Simulation summary

When the (11-20) rhombohedral HfZrTi2N4 surface in R-3m (t_film = 6.2 Å) is calculated with PBEsol+DMFT, the largest lasting moment of a d shell in the paramagnet is 0.152 μB, the largest instantaneous moment of a d shell is 1.457 μB and the mass enhancement of the quasiparticles is 1.113.
We ran PBEsol+DMFT on Ru(Fe) (site 1 of 4) in tetragonal Fe7Pt6Pd in P4/mmm (14.3% Ru doping) and found that its largest lasting moment of a d shell in the paramagnet is 2.664 μB and its largest instantaneous moment of a d shell is 2.857 μB.
We ran PBEsol+DMFT on Ta(Cr) (site 1 of 2) in monoclinic Cr3Mn3O8 in C2/m (1/6 substitution) (remark: not the ground state) and found that its largest lasting moment of a d shell in the paramagnet is 4.829 μB and its largest instantaneous moment of a d shell is 4.846 μB.
When Cu substituting for Mn in Nb3MnS6 in P6322 (1 in 4) is calculated with PBEsol+DMFT, the largest lasting moment of a d shell in the paramagnet is 4.274 μB and the largest instantaneous moment of a d shell is 4.340 μB.
When Pb substituting for Ni in γ′-Ni3Al in Pm-3m (4.17% Pb) is calculated with PBEsol+DMFT, the largest lasting moment of a d shell in the paramagnet is 0.171 μB and the largest instantaneous moment of a d shell is 1.014 μB.
We ran PBEsol+DMFT on Cu(Cr) in cubic WMo2Cr in F-43m (1/8 substitution) and found that its largest lasting moment of a d shell in the paramagnet is 0.153 μB and its largest instantaneous moment of a d shell is 1.939 μB.
We ran PBEsol+DMFT on the (11-20) surface of Co4PdNi in P-6m2 (3.8 Å film) and found that its largest lasting moment of a d shell in the paramagnet is 1.678 μB, its largest instantaneous moment of a d shell is 1.912 μB and its mass enhancement of the quasiparticles is 4.893.
We ran PBEsol+DMFT on B(i)⁰ in rhombohedral TiTaCN in R3m (28-atom simulation cell) and found that its largest lasting moment of a d shell in the paramagnet is 0.085 μB and its largest instantaneous moment of a d shell is 1.507 μB.
We ran PBEsol+DMFT on Mo(Mn) in tetragonal MnIr7 in I4/mmm (1/4 substitution) and found that its largest lasting moment of a d shell in the paramagnet is 3.294 μB and its largest instantaneous moment of a d shell is 3.542 μB.
When orthorhombic Li3RhH4 in Cmcm is calculated with PBEsol+DMFT, the largest lasting moment of a d shell in the paramagnet is 0.031 μB and the largest instantaneous moment of a d shell is 0.948 μB.
We ran PBEsol+DMFT on trigonal Fe5Co7 in P3m1 and found that its largest lasting moment of a d shell in the paramagnet is 1.226 μB and its largest instantaneous moment of a d shell is 2.159 μB.
When cubic Mn4Ru4Rh4SiGe3 in P-43m is calculated with PBEsol+DMFT, the largest lasting moment of a d shell in the paramagnet is 3.752 μB and the largest instantaneous moment of a d shell is 3.881 μB.
When the (100) surface of SrNbIr in P4/nmm (4.5 Å film) is calculated with PBEsol+DMFT, the largest lasting moment of a d shell in the paramagnet is 0.490 μB, the largest instantaneous moment of a d shell is 1.818 μB and the mass enhancement of the quasiparticles is 1.253.
When L12 CrPt3 in Pm-3m is calculated with PBEsol+DMFT, the largest lasting moment of a d shell in the paramagnet is 3.356 μB and the largest instantaneous moment of a d shell is 3.640 μB.
When Al(In) in trigonal Hf2Pd3In in P-3m1 (1/6 substitution) is calculated with PBEsol+DMFT, the largest lasting moment of a d shell in the paramagnet is 0.024 μB and the largest instantaneous moment of a d shell is 0.827 μB.
We ran PBEsol+DMFT on monoclinic Sc3Mn2IrSn2Ge in Pm and found that its largest lasting moment of a d shell in the paramagnet is 3.420 μB and its largest instantaneous moment of a d shell is 3.589 μB.
We ran PBEsol+DMFT on Os(Fe) in tetragonal Mn3FeAl4 in P4/mmm (1/4 substitution) and found that its largest lasting moment of a d shell in the paramagnet is 2.292 μB and its largest instantaneous moment of a d shell is 2.764 μB.
When v(V)⁰ in rhombohedral Ta3TiVC5 in R3m (40-atom simulation cell) is calculated with PBEsol+DMFT, the largest lasting moment of a d shell in the paramagnet is 0.181 μB and the largest instantaneous moment of a d shell is 1.745 μB.
We ran PBEsol+DMFT on rhombohedral BaRhF6 in R-3m and found that its largest lasting moment of a d shell in the paramagnet is 0.917 μB and its largest instantaneous moment of a d shell is 1.350 μB.
When tetragonal HfMnIr2Co2Al2 in P-4m2 is calculated with PBEsol+DMFT, the largest lasting moment of a d shell in the paramagnet is 3.436 μB and the largest instantaneous moment of a d shell is 3.619 μB.
When the (100) tetragonal BaFeRhAs2 surface in I-4m2 (t_film = 7.9 Å) is calculated with PBEsol+DMFT, the largest lasting moment of a d shell in the paramagnet is 2.135 μB and the largest instantaneous moment of a d shell is 2.442 μB.
When Mg(Si) in C54 TiSi2 (1/24 substitution) is calculated with PBEsol+DMFT, the largest lasting moment of a d shell in the paramagnet is 0.130 μB and the largest instantaneous moment of a d shell is 1.658 μB.
We ran PBEsol+DMFT on V2O3F3 in P1 and found that its largest lasting moment of a d shell in the paramagnet is 0.872 μB and its largest instantaneous moment of a d shell is 1.579 μB.
When V(Sn)⁰ (site 2 of 2) in trigonal TiSn2PtSe8 in P3m1 (36-atom simulation cell) is calculated with PBEsol+DMFT, the largest lasting moment of a d shell in the paramagnet is 0.060 μB and the largest instantaneous moment of a d shell is 1.440 μB.
We ran PBEsol+DMFT on the (110) surface of CuMoO4 in Cmcm (14.4 Å film) and found that its largest lasting moment of a d shell in the paramagnet is 0.945 μB and its largest instantaneous moment of a d shell is 1.611 μB.
We ran PBEsol+DMFT on In substituting for Mg in CaMg2Pd9 in P4/mmm (1 in 4) and found that its largest lasting moment of a d shell in the paramagnet is 0.050 μB and its largest instantaneous moment of a d shell is 0.599 μB.
We ran PBEsol+DMFT on tetragonal MgRh2Al in P4/mmm and found that its largest lasting moment of a d shell in the paramagnet is 0.044 μB, its largest instantaneous moment of a d shell is 1.064 μB and its mass enhancement of the quasiparticles is 1.094.
We ran PBEsol+DMFT on monoclinic IrCo2 in C2/m and found that its largest lasting moment of a d shell in the paramagnet is 0.759 μB, its largest instantaneous moment of a d shell is 1.640 μB and its mass enhancement of the quasiparticles is 2.063.
When the (010) orthorhombic Rb2PdPtO4 surface in Amm2 (t_film = 4.9 Å) is calculated with PBEsol+DMFT, the largest lasting moment of a d shell in the paramagnet is 0.059 μB, the largest instantaneous moment of a d shell is 0.905 μB and the mass enhancement of the quasiparticles is 1.008.
We ran PBEsol+DMFT on FeNi3B2 in C2 and found that its largest lasting moment of a d shell in the paramagnet is 1.226 μB and its largest instantaneous moment of a d shell is 2.047 μB.
We ran PBEsol+DMFT on tetragonal FeCo3Ga4 in P4/mmm and found that its largest lasting moment of a d shell in the paramagnet is 1.595 μB and its largest instantaneous moment of a d shell is 2.188 μB.
We ran PBEsol+DMFT on orthorhombic FeIr2Rh in Pmm2 (remark: not the ground state) and found that its largest lasting moment of a d shell in the paramagnet is 1.631 μB and its largest instantaneous moment of a d shell is 2.348 μB.